Calculated properties

| compound | system | functional | remark | ε(0/-1) − E_VBM(β-Ga2O3) [eV] | transition level below conduction band of β-Ga2O3 (0/-1) [eV] | trap energy ET − EV for the 0/-1 transition, with respect to the a-Al2O3 valence band [eV] | trap level (0/-1) below EC of a-Al2O3 [eV] |
|---|---|---|---|---|---|---|---|
| interstitial H near the interface of amorphous Al2O3 on β-Ga2O3(-201) | 0.0 Å into the β-Ga2O3 from interface 2, bonded to 1 O at charge +1, bonded to 1 Ga at charge -1 | HSE06 hybrid DFT | one site in one model; a metastable level; the H stays a proton, with its electrons on the stack's own atoms; its depth differs with its charge; this method missed its lab check | 2.96 | 1.24 | 2.25 | 3.19 |